Computed values

Calculations on ZnTi6N4 (P6_3/mmc) with r2SCAN yield a ΔE_f of -1.49 eV atom⁻¹.
With r²SCAN+rVV10, we obtain for HgSn2Bi2 (I4/mmm) a ΔE_f of 0.17 eV atom⁻¹.